Simulation summary

Task: estimate the PET-OMat-S (machine-learned potential) result for Cu$_2$ZrP$_2$ (space group P$\bar{3}$m1, trigonal) (under uniaxial strain of +1.5% in the [0001] direction).
Answer: volume 15.7 Å³ per atom

Q: What does PET-OMAD-S (machine-learned potential) give for Al$_5$InAs$_6$ (space group P$\bar{3}$1m, trigonal)?
A: The volume is 18.9 Å³ per atom.